Computed values

Crystal & System & Functional & Remark & Infrared band strength per cell for out-of-plane polarisation [km/mol] \\
\hline
Si(100)-2×1 saturated with one OH and one H per dimer (OH groups aligned on one side of the row) & band of the symmetric C-H stretch of CH2 bonded to C and N (the higher in wavenumber of 2 such; one mode per cell) at the reacting site after the step O-H* + Hf(NEtMe)4 → O-Hf(NEtMe)3* + HNEtMe, supercell cross-section 1.2 nm² & PBEsol & not checked against measurements; the product may have lower forms & 27 \\
low-cristobalite SiO$_{2}$(101) (single-silanol coverage: 4.9 nm⁻²) & band of the Si-O stretch of O bonded to Hf and Si (one mode per cell) at the reacting site after the step O-H* + Hf(NEtMe)4 → O-Hf(NEtMe)3* + HNEtMe, supercell cross-section 1.6 nm² & rev-vdW-DF2 & not checked against measurements; the product may have lower forms & 6.9 \\